1. AuPd₄Sc₅ [P4/mmm, no. 123], (110) surface, slab thickness = 9.2 Å: DFT (PBEsol) surface formation energy 1.3 J/m2
2. scheelite hafnium germanate, Cr atom occupying a Ge lattice site (Cr_Ge), 1-in-4 replacement: N12 net μ_spin per cell 2 Bohr magnetons, maximum spin magnetic moment on a single atom 1.728 Bohr magnetons
3. GaIn₂P₃ [P2₁, no. 4], Zn atom occupying a Ga lattice site (Zn_Ga), 1-in-4 replacement: PBEsol+D3(BJ) calculated largest eigenvalue gap in the neighborhood of the Fermi level 0.841 eV, calculated highest occupied to lowest unoccupied eigenvalue gap 0.000 eV
4. AlCu₂ [P3̄m1, no. 164], (112̄0) surface, slab thickness = 8.2 Å: hybrid DFT (HSE06) (remark: doubtful: it includes the strain energy of another functional's geometry) surface formation energy 1.4 J/m2
5. HgAs2 [P-3m1], (11-20) surface, 11.1 Å film: DFT (r2SCAN) (remark: doubtful: it includes the strain energy of another functional's geometry) surface formation energy 0.1 J/m2
6. Al₃GePd₃Pt [R3, no. 146], In atom occupying a Pd lattice site (In_Pd), 1-in-12 replacement: SevenNet-l3i5 (machine-learned potential) ΔE_sub 2.3 eV
7. Mg₂TiZr [P4mm, no. 99], (110) surface, slab thickness = 4.2 Å: DFT (LDA) near-Fermi-level density of states (DOS, window half-width ≈ 0.2 eV) 1.243 states/eV per atom
8. Ca₂PbSrTe₄ [P2/m, no. 10], Bi atom occupying a Te lattice site (Bi_Te) (next to 3 Ca, 1 Pb and 2 Sr), 1-in-16 replacement: DD-PBE0 (remark: doubtful: the step to a band edge, which was taken from another method's bands, may not hold here) calculated highest occupied to lowest unoccupied eigenvalue gap 0.000 eV